{"compound": "hydroxylated monoclinic ZrO2(-111), with 4.5 bridging OH per nm²", "system": "surface Zr atom (bonded to 6 O, and to Cl of the adsorbate; 1.2 Å below the adsorbate-free surface's top heavy atom) beside intact adsorbed TaCl5, coverage 0.75 per nm²", "method": "r²SCAN on r²SCAN+rVV10 geometries", "remark": "a bond of the surface opens", "Bader effective charge of zirconium in the ground state [e]": 2.67, "Zr Bader charge (core-hole state, incl. hole charge) [e]": 2.70}